NiInSb(110) in #216, spin-paired calculation by r2SCAN+rVV10 → surface energy 0.88 J/m2
Tb2Co3Ge5 in Ibam, (121) surface by GGA-PBEsol → surface energy 1.53 J/m2
Cr2Ta2O11(0001) in #166, spin-paired calculation by r²SCAN → surface energy 0.08 J/m2
Nb3W(211) in #225 by r²SCAN → surface energy 2.84 J/m2
Sr2CaWO6(11-3) in #14 by r2SCAN+rVV10 → surface energy 1.34 J/m2
Sc3Ni2Zn9 in Immm, (013) surface, no spin by r²SCAN → surface energy 1.28 J/m2
Nb3AuZn in P213, (110) surface by r²SCAN → surface energy 2.04 J/m2
In2SiO5(11-1) in #15 by r²SCAN → surface energy 1.10 J/m2
C6N16(10-11) in #176 by r²SCAN → surface energy 0.05 J/m2
BaMg2F6(010) in #62 by r²SCAN → surface energy 0.64 J/m2
Zn2SnSe4(103) in #121 by r²SCAN → surface energy 0.46 J/m2
Th2Cu7Al3(101) in #10 by r²SCAN → surface energy 1.65 J/m2
AlPO4(112) in #82 by r²SCAN → surface energy 1.34 J/m2
Mn2CoAl2B2(111) in #65 by r²SCAN → surface energy 2.12 J/m2
Zr4Os2N(100) in #227 by r²SCAN → surface energy 2.33 J/m2
Hf4Os5Al(001) in #123 by r²SCAN → surface energy 2.92 J/m2